DFT results

Formula, Symmetry, Method, B_0 [GPa]
monoclinic Nb2Ca4O9, P21/c, DFT-r2SCAN, 130
cubic Ti4Fe3CaO12, Im-3, r2SCAN+U, 217
monoclinic PbCs4O4, P21/c, r2SCAN+rVV10, 27
orthorhombic Sn2YCa, Amm2, DFT-r2SCAN, 56